First-principles data

Formula; Space group; Case; Method; Result
CoAgAl; P3m1; -; HSE06; magnetic moment 0.70 μB per atom
Cu5Ni5PtW; Cm; at p = 2.5 GPa; PBEsol; density of states within about 0.4 eV of the Fermi level 0.607 states/eV per atom
Co3Hf2Zn; P-3m1; -; SevenNet-0 (machine-learned potential); bulk modulus 162 GPa
C15 CaIr2; Fd-3m; -; PBEsol; lowest optical phonon at the zone centre (negative if imaginary) 66.67 cm⁻¹